We ran PBE+D3 on Pb<sub>2</sub>Cs<sub>2</sub>Cl<sub>3</sub>Br<sub>3</sub> (space group P-4m2, No. 115) (at 4 GPa) and found that its hole mass (harmonic mean over directions) is 0.121 m_e.
When TiMoS4 (space group P-6m2) is calculated with rSCAN (remark: doubtful: it includes the strain energy of another functional's geometry), the energy of formation is -1.14 eV per atom.